Ti2CS (P63/mmc) by DFT (r2SCAN) => elastic constant C33 378 GPa, elastic constant C44 164 GPa, elastic constant C66 125 GPa
MnP-type NiSi (Pnma) by optB86b-vdW => elastic constant C33 236 GPa, elastic constant C44 109 GPa, elastic constant C66 130 GPa
HfGeO4 (I41/a) by AM05 => elastic constant C33 336 GPa, elastic constant C44 78.2 GPa, elastic constant C66 101 GPa
hcp Cd by HSE06+D3 => elastic constant C33 67.8 GPa, elastic constant C44 30.6 GPa, elastic constant C66 51.3 GPa; vs lab value: C33 51.3 GPa (hexagonal, single crystal, 293 K, ultrasonic), C44 18.5 GPa (hexagonal, single crystal, 293 K, ultrasonic), C66 36.5 GPa (hexagonal, single crystal)
CaB6 (Pm-3m) by DFT-PBEsol => elastic constant C33 444 GPa, elastic constant C44 38.6 GPa, elastic constant C66 38.6 GPa
BeTe (F-43m) by optB88-vdW => elastic constant C33 96.9 GPa, elastic constant C44 49.9 GPa, elastic constant C66 49.9 GPa
C14 TiCr2 (P63/mmc) by revPBE+D3 => elastic constant C33 321 GPa, elastic constant C44 64.6 GPa, elastic constant C66 98.8 GPa
Re2C (P6_3/mmc) by DFT (r2SCAN) => elastic constant C33 1002 GPa, elastic constant C44 267 GPa